First-principles data

1. conversion of adsorbed Ti(NH2)I4 to adsorbed Ti(HI)(NH)I3 on the N/Ti-terminated TiN(100) surface: rev-vdW-DF2 (remark: further bonds break past the saddle) r(N···H) of the scissile bond in the transition structure 1.63 Å, I-H bond length in the transition state (forming bond) 1.75 Å, modulus of the imaginary harmonic frequency of the transition structure on a rigid slab 104 cm-1, transition-state net Bader charge of the adsorbate -0.92 e, ZPE difference between transition state and initial state -0.19 eV
2. dissociation of adsorbed CHNH into adsorbed HCN and H on the Al/Ir-terminated IrAl(110) surface: rev-vdW-DF2 r(N···H) of the scissile bond in the transition structure 1.38 Å, modulus of the imaginary harmonic frequency of the transition structure on a rigid slab 1107 cm-1, transition-state net Bader charge of the adsorbate -0.69 e, ZPE difference between transition state and initial state -0.20 eV
3. the reaction MoO2(NH)Br* → MoO2(HBr)N* on Mo/N-terminated β-Mo2N(001): rev-vdW-DF2 (remark: a reactant or product has no intact minimum) r(N···H) of the scissile bond in the transition structure 1.66 Å, Br-H bond length in the transition state (forming bond) 1.54 Å, modulus of the imaginary harmonic frequency of the transition structure on a rigid slab 114 cm-1, transition-state net Bader charge of the adsorbate -1.55 e, ZPE difference between transition state and initial state -0.16 eV
4. the reaction CNH2* → CNH* + H* on Al-terminated θ-CuAl2(001): rev-vdW-DF2 r(N···H) of the scissile bond in the transition structure 1.63 Å, modulus of the imaginary harmonic frequency of the transition structure on a rigid slab 933 cm-1, transition-state net Bader charge of the adsorbate -2.37 e, ZPE difference between transition state and initial state -0.22 eV
5. reaction Ta((CH3)3CNH)(NH2)* → Ta((CH3)3CNH2)(NH)* on N-terminated ε-TaN(10-11): rev-vdW-DF2 r(N···H) of the scissile bond in the transition structure 1.33 Å, N-H bond length in the transition state (forming bond) 1.35 Å, modulus of the imaginary harmonic frequency of the transition structure on a rigid slab 1400 cm-1, transition-state net Bader charge of the adsorbate 0.27 e, ZPE difference between transition state and initial state -0.14 eV
6. the reaction CNH2* → CNH* + H* on Ni/Si-terminated NiSi(010) (axes b < a < c): rev-vdW-DF2 r(N···H) of the scissile bond in the transition structure 1.54 Å, modulus of the imaginary harmonic frequency of the transition structure on a rigid slab 1284 cm-1, transition-state net Bader charge of the adsorbate -1.54 e, ZPE difference between transition state and initial state -0.23 eV
7. CH3NH* dissociation to CH3N* + H* at the (111) surface of iridium: rev-vdW-DF2 r(N···H) of the scissile bond in the transition structure 1.37 Å, modulus of the imaginary harmonic frequency of the transition structure on a rigid slab 1080 cm-1, transition-state net Bader charge of the adsorbate -0.28 e, ZPE difference between transition state and initial state -0.17 eV
8. H transfer from adsorbed (CH3)3CNH to the Mo/Si-terminated tetragonal MoSi2(110) surface to give (CH3)3CN* and H*: rev-vdW-DF2 r(N···H) of the scissile bond in the transition structure 1.35 Å, modulus of the imaginary harmonic frequency of the transition structure on a rigid slab 1073 cm-1, transition-state net Bader charge of the adsorbate -1.12 e, ZPE difference between transition state and initial state -0.18 eV
9. the reaction Hf(NH2)I* → Hf(NH)I* + H* on Hf/N-terminated HfN(100): rev-vdW-DF2 (remark: the program warned about an electronic state; the barrier may be too low, as DFT didn't follow the whole path) r(N···H) of the scissile bond in the transition structure 1.40 Å, modulus of the imaginary harmonic frequency of the transition structure on a rigid slab 1312 cm-1, transition-state net Bader charge of the adsorbate -0.41 e, ZPE difference between transition state and initial state -0.16 eV
10. the reaction CH3NH2* → CH3NH* + H* on Mo(111): rev-vdW-DF2 r(N···H) of the scissile bond in the transition structure 1.38 Å, modulus of the imaginary harmonic frequency of the transition structure on a rigid slab 1261 cm-1, transition-state net Bader charge of the adsorbate -0.38 e, ZPE difference between transition state and initial state -0.20 eV
11. formation of CN* and an adsorbed hydrogen atom from CNH* on silicon-terminated C49-type TiSi2(021) (Miller indices for a < c < b): rev-vdW-DF2 r(N···H) of the scissile bond in the transition structure 1.29 Å, modulus of the imaginary harmonic frequency of the transition structure on a rigid slab 889 cm-1, transition-state net Bader charge of the adsorbate -1.07 e, ZPE difference between transition state and initial state -0.20 eV
12. NH3* + F* -> NH2* + HF* on Rh (111): rev-vdW-DF2 r(N···H) of the scissile bond in the transition structure 1.60 Å, H-F bond length in the transition state (forming bond) 1.01 Å, modulus of the imaginary harmonic frequency of the transition structure on a rigid slab 270 cm-1, transition-state net Bader charge of the adsorbate -0.40 e, ZPE difference between transition state and initial state -0.10 eV
13. the reaction CH3NHC* → CH3NC* + H* on Ni(111): rev-vdW-DF2 r(N···H) of the scissile bond in the transition structure 1.43 Å, modulus of the imaginary harmonic frequency of the transition structure on a rigid slab 1390 cm-1, transition-state net Bader charge of the adsorbate -0.35 e, ZPE difference between transition state and initial state -0.20 eV
14. the reaction CH2NH2* → CH2NH* + H* on Al/Rh-terminated RhAl(110): rev-vdW-DF2 r(N···H) of the scissile bond in the transition structure 1.56 Å, modulus of the imaginary harmonic frequency of the transition structure on a rigid slab 778 cm-1, transition-state net Bader charge of the adsorbate -0.72 e, ZPE difference between transition state and initial state -0.24 eV
15. dissociation of adsorbed CH3NH into adsorbed CH3N and H on the Co/Si-terminated CoSi2(110) surface: rev-vdW-DF2 r(N···H) of the scissile bond in the transition structure 1.45 Å, modulus of the imaginary harmonic frequency of the transition structure on a rigid slab 1410 cm-1, transition-state net Bader charge of the adsorbate -1.16 e, ZPE difference between transition state and initial state -0.21 eV
16. splitting of chemisorbed CNH2 into adsorbed CNH and a hydrogen adatom on Al-terminated Al3Ta(110): rev-vdW-DF2 r(N···H) of the scissile bond in the transition structure 1.44 Å, modulus of the imaginary harmonic frequency of the transition structure on a rigid slab 1398 cm-1, transition-state net Bader charge of the adsorbate -2.30 e, ZPE difference between transition state and initial state -0.23 eV
17. step NH3* + O* → NH2* + OH* on RuAl(100) with Al termination: rev-vdW-DF2 r(N···H) of the scissile bond in the transition structure 1.35 Å, H-O bond length in the transition state (forming bond) 1.21 Å, modulus of the imaginary harmonic frequency of the transition structure on a rigid slab 969 cm-1, transition-state net Bader charge of the adsorbate -1.73 e
18. the reaction CH2NH2* → CH2NH* + H* on Al/Co-terminated CoAl(110): rev-vdW-DF2 r(N···H) of the scissile bond in the transition structure 1.39 Å, modulus of the imaginary harmonic frequency of the transition structure on a rigid slab 1067 cm-1, transition-state net Bader charge of the adsorbate -0.70 e, ZPE difference between transition state and initial state -0.13 eV
19. splitting of chemisorbed CH3CH(CH3)NH into adsorbed CH3CH(CH3)N and a hydrogen adatom on Si-terminated NiSi2(111): rev-vdW-DF2 r(N···H) of the scissile bond in the transition structure 1.60 Å, modulus of the imaginary harmonic frequency of the transition structure on a rigid slab 1168 cm-1, transition-state net Bader charge of the adsorbate -1.21 e, ZPE difference between transition state and initial state -0.18 eV
20. the reaction CHNH* → HCN* + H* on Ru(10-15): rev-vdW-DF2 r(N···H) of the scissile bond in the transition structure 1.39 Å, modulus of the imaginary harmonic frequency of the transition structure on a rigid slab 1151 cm-1, transition-state net Bader charge of the adsorbate -0.79 e, ZPE difference between transition state and initial state -0.15 eV
21. dissociation of adsorbed CH3NH2 into adsorbed CH3NH and H on the Al/Sc-terminated Al3Sc(111) surface: rev-vdW-DF2 r(N···H) of the scissile bond in the transition structure 1.60 Å, modulus of the imaginary harmonic frequency of the transition structure on a rigid slab 973 cm-1, transition-state net Bader charge of the adsorbate -0.79 e, ZPE difference between transition state and initial state -0.25 eV
22. CNH2* dissociation to CNH* + H* at the (0001) surface of cobalt: rev-vdW-DF2 r(N···H) of the scissile bond in the transition structure 1.46 Å, modulus of the imaginary harmonic frequency of the transition structure on a rigid slab 1309 cm-1, transition-state net Bader charge of the adsorbate -0.53 e, ZPE difference between transition state and initial state -0.18 eV
23. the reaction NH2* + O* → NH* + OH* on Al-terminated γ-TiAl(110): rev-vdW-DF2 (remark: the saddle has no imaginary mode on a rigid slab) r(N···H) of the scissile bond in the transition structure 1.55 Å, H-O bond length in the transition state (forming bond) 1.06 Å, transition-state net Bader charge of the adsorbate -2.44 e, ZPE difference between transition state and initial state -0.10 eV